Simulation summary

Within hybrid DFT (HSE06), the (110) surface of Sc2Zr2Ag (I4/mmm) (9.0 Å film) (remark: doubtful: it includes the strain energy of another functional's geometry) is found to have a surface energy of 1.25 J/m2.
A (010)-oriented surface of monoclinic Pd5Pt (No. 12) (film thickness 12.4 Å) was studied in r²SCAN+SOC (remark: doubtful: it includes the strain energy of another functional's geometry), where its surface energy equals 1.80 J/m2.